amorphous Si3N4, surface groups: 4.3 NH2/nm² + 4.3 NH/nm², tris(acetylacetonato)ruthenium adsorbed on a full inhibitor layer of acetic acid (bound by AcOH + NH2* → C2H3O2* + NH3; 4.3 per nm²), less one molecule per cell,, 1.16 nm² cell, gas at 10 Pa
functional: transition-state theory on rev-vdW-DF2//r2SCAN+rVV10
remark: not checked against measurements; one patch of a glass that a learned potential made; the slab has a lower form; with estimated vibrations
log10 of the equilibrium site occupancy (fraction of sites) by the intact molecule at 250 °C, neglecting reactions: -6.1

a-SiO2 with a surface OH coverage of 4.1 per nm², MoO2Cl2 adsorbed on a full inhibitor layer of HCOOH (bound by HCOOH + OH* → CHO2* + H2O; 4.1 per nm²), 1.45 nm² cell, gas at 10 Pa
functional: transition-state theory on ωB97M-V//r2SCAN+rVV10
remark: not checked against measurements; one patch of a glass that a learned potential made; the slab has a lower form; with estimated vibrations
log10 of the equilibrium site occupancy (fraction of sites) by the intact molecule at 400 °C, neglecting reactions: -5.8

clean W(110), Si2Cl6 adsorbed on a full inhibitor layer of (dimethylamino)trimethylsilane (bound by SiMe3(NMe2) → SiC5H14N* + ½ H2; 2.0 per nm²), 1.48 nm² cell, gas at 10 Pa
functional: transition-state theory on r2SCAN+rVV10
remark: not checked against measurements; it binds more strongly between the inhibitors; with estimated vibrations
log10 of the equilibrium site occupancy (fraction of sites) by the intact molecule at 400 °C, neglecting reactions: -10.3